zinc-blende GaAs (space group F-43m), N on As's site next to a vacancy of Ga, charge -2, spin 1/2, about C1 symmetry, nucleus: As with 4 Ga at 2.45 to 2.50 Å, 7.71 Å from the atom with the most spin by PBEsol on HSE06 geometries (remark: the isotropic part lacks core polarization; in a test radical the isotropic part was over 25% off the all-electron value) => A_iso(⁷⁵As) 15.7 MHz, b(⁷⁵As) (anisotropic hf term, A∥ = a + 2b) 13.4 MHz